First-principles data

* 4H-silicon carbide (space group P6₃mc, No. 186), interstitial P atom, 4H phase, 1 × 10^20 cm^-3 of defects with charge +1, ignoring scattering by free carriers, mean over crystal directions: PBEsol (partly with r2SCAN force constants) + T-matrix and Boltzmann transport (remark: the same calculation in r2SCAN missed its lab check on dopants that give free carriers; the defect's scattering is probably a little low; from a small supercell, whose images affect the defect strongly) lattice thermal conductivity at 300 K (free paths limited by boundaries to 20 nm) 21.7 W/(m K), lattice thermal conductivity at 300 K (free paths limited by boundaries to 100 nm) 41.3 W/(m K), lattice thermal conductivity at 300 K (free paths limited by boundaries to 1000 nm) 68.3 W/(m K)